detailed balance with unit sticking on optB88-vdW//rev-vdW-DF2 predicts that Al(C$_2$H$_5$)$_2$Cl on the mixed aluminum/nickel-terminated NiAl (110) surface (remark: the same calculation in rev-vdW-DF2 missed its lab check on binding energies) has a lg(k$_{des}$/s⁻¹) at T = 200 °C of 2.8.
detailed balance with unit sticking on rev-vdW-DF2 predicts that CH$_3$NCCH$_2$ adsorbed on Al/Cu-terminated η2-CuAl(001) (axes b < c < a) (remark: this method missed its lab check on binding energies) has a lg(k$_{des}$/s⁻¹) at T = 200 °C of -9.8, a lg(k$_{des}$/s⁻¹) at T = 300 °C of -4.8 and a lg(k$_{des}$/s⁻¹) at T = 400 °C of -1.3.
detailed balance with unit sticking on r2SCAN+rVV10//rev-vdW-DF2 gives Ru(chd)(CO)3 adsorbed on Al/Ru-terminated RuAl(110) (chd: 1,3-cyclohexadiene) (remark: the same calculation in rev-vdW-DF2 missed its lab check on binding energies; the slab's lower magnetic state isn't used) a lg(k$_{des}$/s⁻¹) at T = 200 °C of -25.6, a lg(k$_{des}$/s⁻¹) at T = 300 °C of -17.6 and a lg(k$_{des}$/s⁻¹) at T = 400 °C of -11.9.
detailed balance with unit sticking on optB88-vdW//rev-vdW-DF2 gives Al(MeCp)Cl2 adsorbed on Al-terminated D023-ZrAl3(110) (remark: the same calculation in rev-vdW-DF2 missed its lab check on binding energies) a lg(k$_{des}$/s⁻¹) at T = 200 °C of -7.1, a lg(k$_{des}$/s⁻¹) at T = 300 °C of -2.8 and a lg(k$_{des}$/s⁻¹) at T = 400 °C of 0.2.
detailed balance with unit sticking on optB88-vdW//rev-vdW-DF2 gives C$_2$H$_6$ on Al-terminated Ni$_2$Al$_3$(10$\bar{1}$1) (remark: the same calculation in rev-vdW-DF2 missed its lab check on binding energies) a lg(k$_{des}$/s⁻¹) at T = 200 °C of 11.1, a lg(k$_{des}$/s⁻¹) at T = 300 °C of 11.4 and a lg(k$_{des}$/s⁻¹) at T = 400 °C of 11.6.